With PBEsol, we obtain for Ta3Ru4Ti (I4/mmm, tetragonal) an energy of formation of -0.41 eV/atom.
With PET-MAD-S 1.6 (machine-learned potential), we obtain for K2LiRhF6 (Fm-3m, cubic) an energy of formation of -2.70 eV/atom.
With MS2, we obtain for In2O3 (C2/m) (at 10 GPa) a hole mass (harmonic mean over directions) of 1.181 m_e.
Calculations on Cu2CdTiSe4 (Pmm2) with r²SCAN yield an energy relative to the I-42m order of 36.60 meV/atom.
With PET-OMat-S (machine-learned potential), we obtain for Sc4Bi2PSe (P4/mmm, tetragonal) an elastic constant C44 of 25.09 GPa, a Poisson's ratio (Hill average) of 0.268, a longitudinal speed of sound in a polycrystal of 4.413 km/s, a transverse speed of sound in a polycrystal of 2.486 km/s and an elastic Debye temperature of 286.7 K.
With r²SCAN, we obtain for Ta4CO2N (P4/mmm, tetragonal) a density of states within about 0.4 eV of the Fermi level of 0.414 states/eV per atom.
Calculations on BaMnAs (P4/nmm) with PBEsol yield an energy of formation of -0.58 eV/atom.
With PBEsol, we obtain for B1 InAs a density of states within about 0.2 eV of the Fermi level of 0.569 states/eV per atom and a mean Fermi velocity of 8.465 10⁵ m/s.